First-principles data

formula, case, theory, remark, result
low-cristobalite SiO2(101) with 4.9 single silanol groups per square nanometre, "reaction O-H* + BCl3 → O-BCl2* + HCl (first ligand exchange), in-plane supercell area 1.63 nm²", r2SCAN+rVV10, this method missed its lab check on barriers; a lower path may exist; other bonds change too, ETS − E(separated reactants) -0.32 eV; reverse barrier from the adsorbed products 0.74 eV
clean Ru(0001) surface, "reaction HfCp(NMe2)3 → Hf(C5H5)(NMe2)2* + NMe2* (HfCp(NMe2)3 = (cyclopentadienyl)tris(dimethylamido)hafnium) at a full inhibitor layer of aniline (bound by aniline → C6H6N* + ½ H2; 1.9 per nm²), in-plane cell area 1.57 nm²", r2SCAN+rVV10, not checked against measurements; an unconfirmed saddle, "energy of the transition state with respect to the separated reactants 1.16 eV; energy barrier with respect to the adsorbed state 2.32 eV; ETS(inhibited) − ETS(uninhibited), each at its best site 3.65 eV"
a-Si3N4 with an areal density of 4.3 per nm² for NH2 and 4.3 per nm² for NH, "reaction [C4H7O2]* + HfCl4 → Cl* + [C4H7O2]HfCl3 at a full inhibitor layer of butanoic acid (bound by nPrCOOH + NH2* → C4H7O2* + NH3; 4.3 per nm²), less one molecule per cell,, in-plane cell area 1.16 nm²", HSE06-D3(BJ)//r2SCAN+rVV10, not checked against measurements; an unconfirmed saddle; its edge-sharing tetrahedra may be unusually reactive; one patch of a glass that a learned potential made; the slab has a lower form, energy of the transition state with respect to the separated reactants 0.38 eV; energy barrier with respect to the adsorbed state 1.98 eV